First-principles data

| compound | space group | system | method | net magnetic moment μ [μB per atom] |
|---|---|---|---|---|
| BaCoCu2O4 | P4/mmm | on the lattice of SrCoCu2O4 | PBEsol+SOC | 0.2 |